{"compound": "In3GaTe2Se2", "space_group": "P3m1, No. 156", "system": "Bi-on-Te substitution (site 1 of 2), site fraction 1/8", "method": "LDA", "remark": "doubtful: the moment doesn't fit the electron count, so bands are partly filled on this k-mesh", "total magnetization of the cell [Bohr magnetons]": 0.549, "largest local magnetic moment (spin contribution) [Bohr magnetons]": 0.103}
{"compound": "InAl5N6", "space_group": "Cm, No. 8", "system": "neutral vacant Al site (site 4 of 5), 36-atom supercell", "method": "r2SCAN", "total magnetization of the cell [Bohr magnetons]": 3.001}
{"compound": "MgCdZn2O4", "space_group": "R3m, No. 160", "system": "P-on-O substitution (next to 3 Cd and 1 Zn), 6.25% P doping", "method": "PBEsol", "remark": "doubtful", "total magnetization of the cell [Bohr magnetons]": 0.342, "largest local magnetic moment (spin contribution) [Bohr magnetons]": 0.092}
{"compound": "Ga4AlAs5", "space_group": "Cm", "system": "neutral As vacancy (site 3 of 5), 30-atom cell", "method": "PBE", "remark": "doubtful", "total magnetization of the cell [Bohr magnetons]": 0.249, "largest local magnetic moment (spin contribution) [Bohr magnetons]": 0.020}
{"compound": "2H-CuGaO2", "space_group": "P63/mmc, No. 194", "system": "neutral Cu-on-Ga antisite, 32-atom supercell", "method": "PBEsol", "remark": "doubtful: the moment doesn't fit the electron count, so bands are partly filled on this k-mesh", "total magnetization of the cell [Bohr magnetons]": 1.667, "largest local magnetic moment (spin contribution) [Bohr magnetons]": 0.726}
{"compound": "SnGe3", "space_group": "P63mc", "system": "P substituting for Ge (next to 3 Ge and 1 Sn), 1 in 24", "method": "r2SCAN", "remark": "doubtful", "total magnetization of the cell [Bohr magnetons]": 0.223, "largest local magnetic moment (spin contribution) [Bohr magnetons]": 0.031}
{"compound": "Sn2GeSiO8", "space_group": "Cmm2, No. 35", "system": "Bi-on-Sn substitution (site 1 of 2), site fraction 1/8", "method": "r2SCAN", "remark": "doubtful", "total magnetization of the cell [Bohr magnetons]": 0.969}
{"compound": "Cd2ZnS2Se", "space_group": "P3m1, No. 156", "system": "Ga-on-Zn substitution, site fraction 1/4", "method": "PBEsol", "remark": "doubtful", "total magnetization of the cell [Bohr magnetons]": 0.109, "largest local magnetic moment (spin contribution) [Bohr magnetons]": 0.033}
{"compound": "Zn2SSe", "space_group": "P-4m2", "system": "neutral Zn vacancy, 32-atom cell", "method": "LDA", "remark": "doubtful: the moment doesn't fit the electron count, so bands are partly filled on this k-mesh", "total magnetization of the cell [Bohr magnetons]": 0.874, "largest local magnetic moment (spin contribution) [Bohr magnetons]": 0.203}
{"compound": "spinel Sn3N4", "space_group": "Fd-3m, No. 227", "system": "In-on-Sn substitution (4-fold site), site fraction 1/12", "method": "PBEsol", "remark": "doubtful", "total magnetization of the cell [Bohr magnetons]": 1}
{"compound": "CdI2", "system": "S substituting for I in a sheet, under +1% of biaxial strain in its plane, 7.14% S", "method": "PBEsol", "total magnetization of the cell [Bohr magnetons]": 1, "largest local magnetic moment (spin contribution) [Bohr magnetons]": 0.346}
{"compound": "Ga2AlPAs2", "space_group": "P3m1, No. 156", "system": "neutral Cu in an interstitial position, 24-atom supercell", "method": "PBE+D3", "remark": "doubtful", "total magnetization of the cell [Bohr magnetons]": 0.158, "largest local magnetic moment (spin contribution) [Bohr magnetons]": 0.013}